When NiAuIn4 [P4/mmm] is calculated with PET-OMAD-S (machine-learned potential), the shear modulus (Hill average) is 29.78 GPa, the Young's modulus (Hill average) is 79.22 GPa, the highest zone-centre vibration of the computed cell is 188.5 cm⁻¹, the Poisson's ratio (Hill average) is 0.330, the longitudinal speed of sound in a polycrystal is 3.541 km/s and the transverse speed of sound in a polycrystal is 1.783 km/s.